Calculated properties

r2SCAN gives a Ga atom (bonded to 4 O; 3.74 Å from the defect) at interstitial H (charge -1; as H on metal; nearest metals Zn at 1.7 Å, Ga at 1.7 Å, Zn at 2.8 Å, Ga at 3.1 Å and Ga at 3.1 Å) in amorphous gallium zinc oxide with an atomic Ga:Zn ratio of 5:1 (remark: such values missed their lab check; a learned potential made the glass; usually not the lowest form at this charge) a gallium-71 quadrupolar coupling C_Q of 9.8 MHz and an electric field gradient asymmetry parameter of 0.74.
HSE06 on r2SCAN geometries gives a Ga atom (bonded to 4 O; 2.36 Å from the defect) at interstitial H (charge -1; as a hydroxyl; nearest metals Ga at 2.4 Å, Ga at 2.6 Å, Ga at 2.8 Å, Ga at 2.9 Å and Ga at 3.1 Å) in amorphous gallium zinc oxide with an atomic Ga:Zn ratio of 2:1 (remark: such values missed their lab check; a learned potential made the glass; metals trap two of the electrons) a gallium-71 quadrupolar coupling C_Q of -13.7 MHz.
LAK on r2SCAN geometries predicts that a Ga atom (bonded to 4 O at 1.83 to 1.88 Å) in amorphous In-Ga-Zn oxide (In:Ga:Zn = 1:4:1) (defect-free, quenched sample 8) (remark: such values missed their lab check; a learned potential made the glass) has a gallium-71 quadrupolar coupling C_Q of -16.6 MHz.
HSE06 on r2SCAN geometries gives a Ga atom (bonded to 5 O; to 4 O without the defect; 3.92 Å from the defect) at an O vacancy with one H 2.1 Å away (charge -1; as H on metal; the missing O was bonded to 1 In, 1 Ga and 1 Zn; the metals nearest to the vacant site are Zn at 1.5 Å, Ga at 1.6 Å, In at 2.4 Å, Ga at 3.1 Å and Zn at 3.3 Å) in a-InGaZnO (In:Ga:Zn = 1:3:2) (remark: such values missed their lab check; a learned potential made the glass; the structure isn't a minimum in HSE06; metals trap two of the electrons, and in HSE06 such forms are almost never as stable as charge +1; the sign means little, as η is near 1) a gallium-71 quadrupolar coupling C_Q of 9.2 MHz.
r2SCAN gives a Ga atom (bonded to 4 O; 3.00 Å from the defect) at interstitial H (charge -1; as a hydroxyl; nearest metals Ga at 2.3 Å, Zn at 2.4 Å, Zn at 2.6 Å, Zn at 2.7 Å and Zn at 2.9 Å) in amorphous gallium zinc oxide with an atomic Ga:Zn ratio of 1:1 (remark: such values missed their lab check; a learned potential made the glass; metals trap two of the electrons) a gallium-71 quadrupolar coupling C_Q of -19.0 MHz and an electric field gradient asymmetry parameter of 0.63.
r2SCAN gives a Ga atom (bonded to 4 O; 3.34 Å from the defect) at an O vacancy with one H 6.8 Å away (charge +1; as H on metal; the missing O was bonded to 2 In, 1 Ga and 1 Zn; the metals nearest to the vacant site are Zn at 1.9 Å, In at 1.9 Å, Ga at 2.3 Å, In at 2.5 Å and In at 3.4 Å) in a-InGaZnO (In:Ga:Zn = 3:2:1) (remark: such values missed their lab check; a learned potential made the glass; includes a lasting rearrangement of the glass) a gallium-71 quadrupolar coupling C_Q of 18.7 MHz and an electric field gradient asymmetry parameter of 0.44.
r2SCAN with semicore states gives a Ga atom (bonded to 4 O at 1.80 to 1.89 Å) in amorphous indium gallium oxide with an atomic In:Ga ratio of 1:5 (defect-free, quenched sample 7) (remark: such values missed their lab check; a learned potential made the glass; the sign means little, as η is near 1) a gallium-71 quadrupolar coupling C_Q of 17.4 MHz.
LAK on r2SCAN geometries gives a Ga atom (bonded to 5 O at 1.83 to 2.23 Å) in amorphous indium gallium oxide with an atomic In:Ga ratio of 2:1 (defect-free, quenched sample 8) (remark: such values missed their lab check; a learned potential made the glass) a gallium-71 quadrupolar coupling C_Q of 21.6 MHz.
LAK on r2SCAN geometries predicts that a Ga atom (bonded to 5 O at 1.86 to 2.11 Å) in amorphous indium gallium oxide with an atomic In:Ga ratio of 3:1 (defect-free, quenched sample 5) (remark: such values missed their lab check; a learned potential made the glass) has a gallium-71 quadrupolar coupling C_Q of -12.3 MHz.
LAK on r2SCAN geometries predicts that a Ga atom (bonded to 4 O; 3.00 Å from the defect) at interstitial H (charge -1; as H on metal; nearest metals Zn at 1.6 Å, In at 1.9 Å, Ga at 2.5 Å, Ga at 3.0 Å and Ga at 3.4 Å) in a-InGaZnO (In:Ga:Zn = 1:1:2) (remark: such values missed their lab check; a learned potential made the glass; usually not the lowest form at this charge; includes a lasting rearrangement of the glass) has a gallium-71 quadrupolar coupling C_Q of 13.9 MHz.
r2SCAN predicts that a Ga atom (bonded to 4 O; 3.54 Å from the defect) at an O vacancy (charge +2; the missing O was bonded to 2 In and 2 Ga; nearest metals Ga at 2.0 Å, Ga at 2.1 Å, In at 2.4 Å, In at 2.5 Å and Ga at 3.2 Å) in amorphous indium gallium oxide with an atomic In:Ga ratio of 1:1 (remark: such values missed their lab check; a learned potential made the glass) has a gallium-71 quadrupolar coupling C_Q of -17.1 MHz and an electric field gradient asymmetry parameter of 0.41.
r2SCAN with semicore states gives a Ga atom (bonded to 4 O at 1.82 to 1.99 Å) in amorphous Ga2O3 (defect-free, quenched sample 5) (remark: such values missed their lab check; a learned potential made the glass) a gallium-71 quadrupolar coupling C_Q of 22.9 MHz.